crystal; symmetry; functional; result
RbNa2CeCl6; R3, no. 146; r²SCAN+U; saturation magnetization 0.039 T
Ni2Pt; Cmcm; r²SCAN; average interband dielectric loss factor ε″ over the 800–2500 nm band 49
MnPaReO6; P-31c, no. 163; r²SCAN+U; "m_e* in the ab plane 6.3 m_e; electron effective mass along c 11 m_e"
Ba2LuCu3O7; Pmmm; r²SCAN; "d ln μ/d ln V of the magnetic moment μ 0.04; modulus of hydrostatic compression 120 GPa"